Simulation summary

Crystal & Space group & System & Method & Remark & Result & measured \\
\hline
Nb$_{2}$WMoS$_{8}$ & Pmm2, orthorhombic & -2% biaxial strain in the (010) plane & PBE+D3(BJ) & - & V/N 17 Å³ per atom & - \\
Sr$_{2}$ZrHfO$_{6}$ & P4/mmm, tetragonal & on the lattice of Ba2ZrHfO6 & DFT-PBE & without LO-TO splitting & maximum zone-center phonon frequency (no LO-TO splitting) 757 cm-1 & - \\
KHV$_{2}$O$_{6}$ & R3, rhombohedral & - & DFT-PBEsol & - & mass per unit volume 3.192 g/cm^3; mean NN distance 1.720 Å; a-axis length 4.798 Å; c 18.63 Å; mean distance d$_{avg}$ of the 6 nearest atoms from the K site 2.712 Å & - \\
SiO$_{2}$ & Ima2, orthorhombic & - & DFT-r2SCAN & - & computed energy band gap 6.5 eV & SiO2 (quartz, P3121): band gap 9.0 eV (approximate) \\
PbCdSnTe$_{4}$ & R3m, rhombohedral & - & DFT-r2SCAN & - & mean density of states in a window of roughly ±0.2 eV centred on E$_{F}$ 0.534 states/eV per atom & - \\
YSc$_{5}$In$_{2}$N$_{8}$ & R3m, rhombohedral & - & SevenNet-l3i5+D3(BJ) (machine-learned potential) & - & bulk modulus B$_{0}$ 192 GPa & - \\
HgZnGaBi$_{2}$ & P2/m, monoclinic & - & DFT-PBE & - & enthalpy of formation 0.2 eV per atom & - \\
SnPbGe$_{2}$ & Pmm2, orthorhombic & - & DFT-r2SCAN & - & average band velocity magnitude at E$_{F}$ 9.763 10⁵ m/s & - \\